We ran r2SCAN meta-GGA on intermetallic Mo3Al (Pm-3n) (Cr3Si structure, under uniaxial tensile stress along [110]) and found that its [001] lateral strain at a longitudinal tensile strain of 1% is -0.2 %, its [001] lateral strain at a longitudinal tensile strain of 2.5% is -0.4 %, its [001] lateral strain at a longitudinal tensile strain of 5% is -0.8 %, its [001] lateral strain at a longitudinal tensile strain of 7.5% is -1.2 %, its [001] lateral strain at a longitudinal tensile strain of 10% is -1.6 % and its [001] lateral strain at a longitudinal tensile strain of 12.5% is -2.0 %.